## TiN(001)/m-HfO2(010)/TiN(001) stack, Ti atom (bonded to 4 N at 2.00 to 2.09 Å, 1 F at 2.27 Å and 1 O at 2.29 Å; bonded to the added F; in the electrode's outer plane) at F on N's site (in the electrode's outer plane) in a stack
PBEsol ΔSCF on r2SCAN geometries results
remark: atoms' shifts narrowly missed their lab check; one small model of the interface; the stack has a lower, rebuilt form
Ti 2p CLS vs. the same atom with the defect absent: -0.15 eV
initial-state contribution to the Ti 2p core-level shift relative to the same atom without the defect: -0.11 eV
contribution of final-state screening to the titanium 2p XPS shift compared with the same atom without the defect: -0.04 eV

## TiN(001)–amorphous Ta2O5–TiN(001) junction with O added at an areal density of 5.2 nm⁻², Ti atom (bonded to 1 O at 1.81 Å and 5 N at 2.04 to 2.23 Å; bonded to the added O; in the electrode's outer plane) at interstitial O (1.8 Å into the amorphous Ta2O5 from the electrode's outer plane) in a stack
r2SCAN ΔSCF results
remark: atoms' shifts narrowly missed their lab check; one small model of the interface; includes a wider rearrangement of the stack; atoms move off their sites
Ti 2p CLS vs. the same atom with the defect absent: 0.51 eV

## 4H-CSi (P6_3mc), Ti(Si)-Sc(Si) pair, 4H polytype, charge -1, on the Si site with 4 C at 1.88 to 1.89 Å, atom: Ti with 4 C at 1.92 to 2.03 Å, part of the defect
PBEsol ΔSCF on r2SCAN geometries results
remark: such values missed their lab check, which had only other elements
Ti 2p core-level shift with respect to Ti_Si in the 0 charge state: -0.62 eV

## TiN(001)–amorphous SiO2–TiN(001) junction with O added at an areal density of 1.7 nm⁻², Ti atom (bonded to 5 N at 2.02 to 2.14 Å and 1 H at 2.08 Å; bonded to the added H; in the electrode's outer plane) at H on O's site (2.0 Å into the amorphous SiO2 from the electrode's outer plane) in a stack
r2SCAN ΔSCF results
remark: atoms' shifts narrowly missed their lab check; one small model of the interface
Ti 2p CLS vs. the same atom with the defect absent: 0.07 eV

## bixbyite In2O3 (Ia-3), Mg on In's site next to Ti on In's site, charge 0, on the In site with 6 O at 2.18 Å and the In site with 6 O at 2.13 to 2.23 Å, atom: Ti with 6 O at 1.90 to 2.16 Å, part of the defect
PBEsol ΔSCF on r2SCAN geometries results
remark: such values missed their lab check, which had only other elements
Ti 2p core-level shift with respect to Ti_In in the +1 charge state: -0.36 eV

## orthorhombic Hf0.5Zr0.5O2 sandwiched between two TiN(111) electrodes with 5.6 extra O/nm², Ti atom (bonded to 3 N at 2.05 to 2.09 Å and 3 O at 2.13 to 2.18 Å; bonded to the added O; in the electrode's outer plane that the polarization points towards) at interstitial O (1.2 Å outside the electrode's outer plane that the polarization points towards) in a stack
PBEsol ΔSCF on r2SCAN geometries results
remark: atoms' shifts narrowly missed their lab check; one small model of the interface; the oxide has a head-to-head domain wall; includes a wider rearrangement of the stack; atoms move off their sites
Ti 2p CLS vs. the same atom with the defect absent: 0.01 eV
initial-state contribution to the Ti 2p core-level shift relative to the same atom without the defect: 0.01 eV
contribution of final-state screening to the titanium 2p XPS shift compared with the same atom without the defect: 0.00 eV

## anatase O2Ti, Bi(Ti) center, charge -1, atom: Ti with 6 O at 1.91 to 2.01 Å, 3.2 Å from the defect
PBEsol ΔSCF on r2SCAN geometries results
remark: such values missed their lab check, which had only other elements
Ti 2p core-level shift relative to the perfect crystal: -0.49 eV

## monoclinic ZrO2(010) sandwiched between TiN(001) electrodes with an excess of 5.5 O atoms/nm², Ti atom (bonded to 5 N at 2.07 to 2.16 Å; 2.2 Å from the defect's centre; 4.3 Å into the electrode from the electrode's other outer plane) at an N vacancy (4.3 Å into the electrode from the electrode's outer plane) in a stack
LAK ΔSCF on r2SCAN geometries results
remark: atoms' shifts narrowly missed their lab check; one small model of the interface
Ti 2p CLS vs. the same atom with the defect absent: -0.25 eV